Simulation summary

rev-vdW-DF2 run on dissociation of adsorbed CH3C(O)CHC(CH2)O into adsorbed CH3C(O)CHCCH2 and an adsorbed O atom on Si-terminated PtSi(011) (axes b < a < c) (remark: not checked against measurements; the surface itself rearranges) finished: reaction energy relative to isolated adsorbed species, without coadsorbate interactions = 0.16 eV
r²SCAN+rVV10//rev-vdW-DF2 run on *CH3 + *O → *CH2 + *OH on Mo(110) (remark: not checked against measurements) finished: reaction energy relative to isolated adsorbed species, without coadsorbate interactions = 0.85 eV
RPBE//r²SCAN+rVV10 run on bare rutile TiO2(110), reaction Hf(NMe2)4 → Hf(NMe2)3* + NMe2* (dissociative adsorption), 1.15 nm² slab cell (remark: not checked against measurements; sensitive to the slab's thickness) finished: ΔE_rxn from the separated reactants to the product = -0.23 eV, reaction energy relative to the separated reactants, product at the best site found = -0.09 eV
optB88-vdW//rev-vdW-DF2 run on CCHCHCHC* → CHCHCHC* + C* reaction on aluminum-terminated θ-CuAl2(001) (remark: not checked against measurements) finished: reaction energy relative to isolated adsorbed species, without coadsorbate interactions = 0.69 eV
r²SCAN+rVV10 run on α-cristobalite SiO2(101) with 4.9 Q3 silanols (single Si-OH) per nm², reaction O-Hf(C5H5)(NMe2)2* + O3 → O-Hf(C5H5)(NMe2)(NMeCH2-OOOH)* (oxidant's insertion; following O-H* + HfCp(NMe2)3 → O-Hf(C5H5)(NMe2)2* + HNMe2; the grafted Hf is bonded to one O of the surface), 1.63 nm² slab cell (remark: not checked against measurements) finished: ΔE_rxn from the separated reactants to the product = -2.72 eV
RPBE//rev-vdW-DF2 run on the reaction SiI2N(CH3)2* → N(CH3)2* + SiI2* on Si-terminated TiSi(210) (axes b < c < a) (remark: not checked against measurements; a bond is so stretched that an adsorbate may be little more than its pieces) finished: reaction energy relative to isolated adsorbed species, without coadsorbate interactions = 0.42 eV
RPBE//rev-vdW-DF2 run on reaction Ni(tmeda)Cl* + Al(CH3)2Cl2* → Ni(tmeda)(CH3)Cl* + Al(CH3)Cl2* on Al/Ni-terminated NiAl(110), tmeda: tetramethylethylenediamine (remark: this method puts whole depositions too far uphill; a bond is so stretched that an adsorbate may be little more than its pieces) finished: reaction energy relative to isolated adsorbed species, without coadsorbate interactions = 0.39 eV
rev-vdW-DF2//r²SCAN+rVV10 run on Ir(111), with a quarter layer of O in fcc hollows (2×2), reaction RuCp2 → C10H9Ru* + H* (dissociative adsorption), 1.02 nm² cell (remark: not checked against measurements) finished: ΔE_rxn from the separated reactants to the product = -1.03 eV, reaction energy relative to the separated reactants, product at the best site found = -1.13 eV
rev-vdW-DF2 run on the reaction SiHI2* → SiI2* + H* on Si-terminated hexagonal MoSi2(10-11) (remark: not checked against measurements; the surface itself rearranges; an adsorbate has partly split) finished: reaction energy relative to isolated adsorbed species, without coadsorbate interactions = -0.48 eV
RPBE//rev-vdW-DF2 run on dissociation of adsorbed AlH2(CH3CH(CH3)O) into adsorbed AlH2 and adsorbed CH3CH(CH3)O on Al-terminated Al3Ti(110) (remark: this method puts whole depositions too far uphill) finished: reaction energy relative to isolated adsorbed species, without coadsorbate interactions = 0.42 eV
RPBE//rev-vdW-DF2 run on CH3CH(CH3)CHC(CH3)CH3* → CH3C(CH3)CHC(CH3)CH3* + H* on Ru(10-11) (remark: not checked against measurements) finished: reaction energy relative to isolated adsorbed species, without coadsorbate interactions = -0.04 eV
optB88-vdW//rev-vdW-DF2 run on reaction Co(tmeda)Cl2* → CoCl2* + tmeda* on Al/Co-terminated CoAl(110), tmeda: tetramethylethylenediamine (remark: this method puts whole depositions too far uphill) finished: reaction energy relative to isolated adsorbed species, without coadsorbate interactions = -0.23 eV
RPBE//rev-vdW-DF2 run on CH3C(CH)O* → CH3C(C)O* + H* on Cu(111) (remark: not checked against measurements) finished: reaction energy relative to isolated adsorbed species, without coadsorbate interactions = 0.86 eV
RPBE//rev-vdW-DF2 run on the reaction SiBr2Cl2* → SiBr2Cl* + Cl* on Si/Ti-terminated C54-TiSi2(131) (axes a < b < c) (remark: not checked against measurements) finished: reaction energy relative to isolated adsorbed species, without coadsorbate interactions = -2.46 eV
rev-vdW-DF2 run on the reaction SiF3N(CH3)2* → N(CH3)2* + SiF3* on Si-terminated CoSi2(111) (remark: not checked against measurements) finished: reaction energy relative to isolated adsorbed species, without coadsorbate interactions = -0.67 eV
r²SCAN on r²SCAN+rVV10 geometries run on organosilicate glass (SiCOH) with 25% of the bridging O atoms replaced by CH2 (Si32C16O48H32 supercell), reaction Si-C + H2O → Si-OH + H-C of one molecule with one Si-C bond, one representative site, d(Si–C) = 1.87 Å, attacked Si bound to 2 O + 2 C, leaving C to 2 H + 2 Si, ∠Si–C–X = 108°, 108°, 120° (remark: the same calculation in r2SCAN+rVV10 missed its lab check on reaction energies; the glass is a bond-switching model) finished: energy change on reaction, starting from the free gas and the gas-free glass (negative when favoured) = -0.13 eV
r²SCAN+rVV10 run on amorphous HfO2 surface with an OH density of 6.7 nm⁻², reaction O-H* + SiMe(NMe2)3 → O-SiMe(NMe2)2* + HNMe2 (SiMe(NMe2)3 = tris(dimethylamino)(methyl)silane), lateral cell area: 1.19 nm² (remark: not checked against measurements; one patch of a glass that a learned potential made) finished: reaction energy to the adsorbed products, relative to the separated reactants = -1.63 eV, reaction energy between isolated reactants and isolated products = -1.08 eV, reaction energy from the separated reactants to the separated products, with the surface annealed = -1.21 eV, reaction energy for desorption of the gaseous product = 0.55 eV
rev-vdW-DF2//r²SCAN+rVV10 run on (0001) surface of β-Si3N4 with 6.0 OH and 6.0 NH groups per square nanometre, reaction Ru(chd)(CO)3 → Ru(chd)(CO)2* + CO (Ru(chd)(CO)3 = tricarbonyl(1,3-cyclohexadiene)ruthenium), lateral cell area: 1.50 nm² (remark: not checked against measurements; the slab has a lower form) finished: reaction energy to the adsorbed products, relative to the separated reactants = 0.90 eV, reaction energy between isolated reactants and isolated products = 1.01 eV, reaction energy for desorption of the gaseous product = 0.12 eV
RPBE//rev-vdW-DF2 run on the reaction Ni(CH2CHCH2)2* → Ni(CH2CHCH2)(CH2CCH2)* + H* on Si-terminated NiSi2(111) (remark: this method puts whole depositions too far uphill) finished: reaction energy relative to isolated adsorbed species, without coadsorbate interactions = 0.28 eV
r²SCAN+rVV10//rev-vdW-DF2 run on the reaction CCHCHC* → CHCHC* + C* on Al-terminated γ-TiAl(110) (remark: not checked against measurements; the slab's lower magnetic state isn't used) finished: reaction energy relative to isolated adsorbed species, without coadsorbate interactions = 0.39 eV
r²SCAN+rVV10//rev-vdW-DF2 run on the reaction CH2CH* → CH2C* + H* on Mo/N-terminated β-Mo2N(001) (remark: not checked against measurements) finished: reaction energy relative to isolated adsorbed species, without coadsorbate interactions = -0.56 eV
rev-vdW-DF2 run on reaction PF3* → PF2* + F* on Ru/Si-terminated CsCl-type RuSi(110) (remark: not checked against measurements) finished: reaction energy relative to isolated adsorbed species, without coadsorbate interactions = 0.01 eV
RPBE//rev-vdW-DF2 run on the reaction SiH2Cl* → SiHCl* + H* on Si-terminated tetragonal WSi2(112) (remark: not checked against measurements) finished: reaction energy relative to isolated adsorbed species, without coadsorbate interactions = -0.25 eV
RPBE//r²SCAN+rVV10 run on otherwise H-covered Si(001)-2×1, with its top two layers of Ge, reaction Cl* + H* → HCl(g) (recombinative desorption; both atoms leave one Ge atom) with both atoms from the first of two neighbouring top atoms that aren't dimerised (GeH-Cl and GeH-H), 2.36 nm² cell (remark: not checked against measurements) finished: ΔE_rxn (separated products) = 0.73 eV, energy change of reaction up to the adsorbed products = 0.69 eV, energy cost of desorbing the gaseous product from the surface = 0.04 eV
r²SCAN+rVV10 run on adsorbate-free W(110), reaction MoF6 → MoF5* + F* (dissociative adsorption), 1.13 nm² slab cell (remark: not checked against measurements; other bonds change too) finished: ΔE_rxn from the separated reactants to the product = -5.92 eV
RPBE//rev-vdW-DF2 run on conversion of adsorbed Ti(NH)I4 and adsorbed hydrogen into adsorbed Ti(NH)I3 and adsorbed HI on N/Ti-terminated TiN(100) (remark: this method puts whole depositions too far uphill) finished: reaction energy relative to isolated adsorbed species, without coadsorbate interactions = 0.20 eV
RPBE//rev-vdW-DF2 run on surface reaction SiBrCH3_ads → CH3_ads + SiBr_ads on NbSi2(10-12), Si termination (remark: not checked against measurements) finished: reaction energy relative to isolated adsorbed species, without coadsorbate interactions = -0.43 eV
ωB97M-V//r²SCAN+rVV10 with a CCSD(T) cluster correction run on H-covered Si(001)-2×1, strained by −3.0% in its plane, reaction H* + H* → H2(g) (recombinative desorption; both atoms leave one Si atom) with both atoms from the first of two neighbouring top atoms that aren't dimerised (SiH-H and SiH-H), 2.22 nm² cell (remark: not checked against measurements) finished: ΔE_rxn (separated products) = 1.81 eV, energy change of reaction up to the adsorbed products = 1.75 eV, energy cost of desorbing the gaseous product from the surface = 0.06 eV
optB88-vdW//rev-vdW-DF2 run on Ta(NH3)Cl5* → TaCl5* + NH3* on the N-terminated ε-TaN(10-11) surface (remark: this method puts whole depositions too far uphill) finished: reaction energy relative to isolated adsorbed species, without coadsorbate interactions = -0.93 eV
rev-vdW-DF2 run on reaction SiHBr* → SiH* + Br* on Si-terminated ZrSi2(021) (axes c < a < b) (remark: not checked against measurements) finished: reaction energy relative to isolated adsorbed species, without coadsorbate interactions = -0.87 eV
HSE06-D3(BJ)//r²SCAN+rVV10 run on clean w-ZnO(10-10), etch step *OH + *OH → *O + H2O(g) (H2O forming from OH and a neighbouring OH; once the site has reacted with 2 HCl), lateral cell area of 1.34 nm² (remark: not checked against measurements; the initial surface may have a lower form) finished: reaction energy including product desorption = 2.24 eV, ΔE to the adsorbed final state, prior to desorption = 1.00 eV
rev-vdW-DF2 on r²SCAN+rVV10 geometries run on amorphous Al2O3, reaction Al-O + HBr → Al-Br + H-O of one molecule with one Al-O bond, at one 1.77 Å bond picked for a low transition state, with the attacked Al bonded to 4 O, and the leaving O to 3 Al at angles of 91° and 138° to the bond (remark: the same calculation in r2SCAN+rVV10 missed its lab check on reaction energies; a learned potential made the glass; other bonds change too; the search is unsure in glasses with a metal; the molecule falls apart with no barrier; the attacked bond doesn't fully break) finished: energy change on reaction, starting from the free gas and the gas-free glass (negative when favoured) = 0.37 eV